Computed values

Task: estimate the r2SCAN molecular dynamics result for the recoil ejection of HfF2 from the surface of fluorinated m-HfO2 (001) with bridging F at 7.6 per nm² (E_kick = 15.49 eV away from the surface along its normal, on HfF2 as a whole incl. bridging ligands, single run, 4 Hf-O and 2 F-Hf anchoring bonds, Hf 1.13 Å below the topmost atom, 1.06 nm² cell, 0 K, fragment tracked as kicked atoms with attached ligands, dissociated ones removed) (remark: may be off, as the trajectory didn't conserve energy well).
Answer: peak binding force on the escaping fragment 6.56 eV/Å and Δz of the departing fragment at the maximum restoring force 0.46 Å